Calculated properties

r2SCAN+U predicts that orthorhombic Li2CrCl2F2 (#43) has a formation energy of -2.34 eV/atom.

r2SCAN+U gives Co4Mn11O24 (Cm) a site magnetic moment (max.) of 4.01 μ_B, a magnetization of 0.72 T and an energy by which FM order is favored over the best competing order of -39 meV per magnetic atom.